DFT results

| Formula | Symmetry | Theory | avg. Bader vol. (Ti) [Å³] | avg. Bader vol. (Zn) [Å³] | avg. Bader vol. (Al) [Å³] |
|---|---|---|---|---|---|
| Ti2ZnAl | P4/mmm | r²SCAN | 12.6 | 18.6 | 19.6 |